Computed values

According to r2SCAN on HSE06 geometries, a Tc dopant on a Zn site in zinc oxide (charge +3, spin 1, about C3v symmetry, nucleus: O with 1 Tc at 1.83 Å and 3 Zn at 2.13 to 2.24 Å, 1.83 Å from the atom with the most spin, mean of 3 alike) has a quadrupole coupling eQVzz/h of ¹⁷O of 3.96 MHz and a net spin on the atom (in its Voronoi cell) of 0.088 electrons.
At the binary-encounter-Bethe (BEB) theory on G0W0 levels//ωB97X-D3(BJ) level, gaseous NHMe (name: methylaminyl radical) (remark: this method missed its lab check) shows a peak total electron-impact ionization cross section of 5.43 Å².
At the rev-vdW-DF2//r2SCAN+rVV10 level, the reaction O-SiH(NMe2)2* + NH3 → O-Si(NH2)(NMe2)2* + H2 (co-reactant's ligand exchange; following O-H* + SiH(NMe2)3 → O-SiH(NMe2)2* + HNMe2; the grafted Si is bonded to one O of the surface) on low-cristobalite SiO2(101) carrying 4.9 single (Q³) SiOH groups per 100 Å² (lateral cell size 1.63 nm²) (remark: r2SCAN+rVV10 missed its lab check on barriers; a higher saddle may lie on the way) shows an activation barrier (from the adsorbed state) of 1.56 eV, a transition-state energy (relative to the separated reactants) of 0.94 eV and a reverse barrier (from the adsorbed products) of 1.02 eV.
At the DD-PBE0 on r2SCAN geometries level, one excess Ag atom in amorphous carbon hydrogenated to 36 at.% H (charge state +1, averaged over cells) (remark: not checked against measurements; the glass is a bond-switching model) shows a barrier to migrate 10 Å from its lowest site of 1.37 eV.